Compound, System, Method, Remark, Bond dissociation energy at 0 K [eV]
gas-phase C2F3Cl fragmenting into C2F3 and atomic chlorine, parent molecule: chlorotrifluoroethylene, B2GP-PLYP-D3(BJ)//ωB97X-D3(BJ), not checked against measurements, 4.10